When the (1 0 1) facet of tetragonal Sb3 Ti5 in I4/mcm (thickness t = 9.6 Å) is calculated with DFT (PBEsol), the computed band gap is 0.00 eV.